{"compound": "hafnium zirconate (HfZrO4)", "space_group": "Pc, No. 7", "system": "Ag at the Hf position (AgHf), net spin 1 μB at charge 0 and 0 μB at charge -1", "method": "DFT (r2SCAN)", "remark": "the host also self-traps holes; such energies were too low in their lab check", "vertical optical ionization energy, hole to the valence band, initial charge state 0 [eV]": 1.43}